DFT results

HSE run on ordered AgGaTe1.2S0.8 (space group C222) finished: calculated smallest direct band-gap energy E_g,dir = 1.29 eV
HSE run on NiLu2BaO5 (space group P4/mbm) finished: calculated smallest direct band-gap energy E_g,dir = 4.41 eV